Calculated properties

| Compound | Space group | System | Theory | Remark | Surface energy per unit area [J/m²] |
|---|---|---|---|---|---|
| CoAuO2 | R-3m | (10-10) surface, 8.3 Å slab | r2SCAN+rVV10 | - | 2.23 |
| Ni2TaMg | P4/mmm | (110) surface, 6.5 Å slab | SG4 | doubtful: it includes the strain energy of another functional's geometry | 1.92 |
| Zr3As2 | Pnma | (100) surface, 10.5 Å slab | SevenNet-l3i5 (machine-learned potential) | - | 1.43 |
| Mo5NbTi | Fmm2 | (100) surface, 7.9 Å slab | hybrid DFT (HSE06) | doubtful: it includes the strain energy of another functional's geometry | 3.23 |